beta-Si₃N₄, complex formed by C substituting for Si and Ti substituting for Si (CSi–TiSi), charge -2, C1 symmetry, local vibrational mode: the highest of 2 found about its light atoms, mainly a stretch of N-C
functional: HSE06 at r²SCAN's lattice
remark: the ground state's spin is unsure; the defect has a further local mode, which wasn't calculated; further local modes may be missing
harmonic wavenumber: 1219 cm-1

monoclinic HfO₂, complex formed by In substituting for Hf and interstitial H (In_{Hf}–Hᵢ), charge 0, C1 symmetry, local vibrational mode: the 2nd highest of 2, a bend or wag of H across its bond to O
functional: HSE06 at r²SCAN's lattice
harmonic wavenumber: 963 cm-1

(101)-oriented alpha-cristobalite SiO₂ with 4.9 Q3 Si-OH surface sites per nm², band of the antisymmetric Si-C stretch of CH3 bonded to Si (mixed with the skeletal bend at Si bonded to two C, Cl and O; rock of CH3 bonded to Si; one mode per cell) at the reacting site after the step O-H* + SiMe3Cl → O-SiMe2Cl* + CH4, 1.6 nm² surface cell
functional: PBEsol
remark: such values missed their lab check in r2SCAN+rVV10; the product may have lower forms
harmonic wavenumber: 803 cm-1

diamond cubic Si, complex formed by a S substitutional and interstitial O (S_{Si}–Oᵢ), charge 0, Cs symmetry, local vibrational mode: the 2nd highest of 2, mostly of atoms other than the defect's O and S
functional: HSE06 at r²SCAN's lattice
harmonic wavenumber (64-site cell, one k-point): 542 cm-1